DFT results

Calculations on Sn3In2ZnAu4 (space group P3m1) with DFT-r2SCAN yield a real permittivity ε′ at 633 nm of -22 and an imaginary part of the relative permittivity at 633 nm of 28.
Calculations on Co5HfB2 (space group Immm) with DFT-r2SCAN yield a real permittivity ε′ at 633 nm of -0.39 and an imaginary part of the relative permittivity at 633 nm of 24.
With DFT-r2SCAN, we obtain for Hf4YN6 (space group Cmcm) a real permittivity ε′ at 633 nm of 3.9 and an imaginary part of the relative permittivity at 633 nm of 0.91.
With DFT-r2SCAN, we obtain for IrGe2 (space group C2/m) a real permittivity ε′ at 633 nm of 14 and an imaginary part of the relative permittivity at 633 nm of 16.